Calculated properties

Compound; Space group; System; Functional; Density of states within about 0.2 eV of the Fermi energy [states/eV per atom]
TiNb₃Al₂C₂; #156; +2.4% biaxial strain in the (0001) plane; LDA; 0.436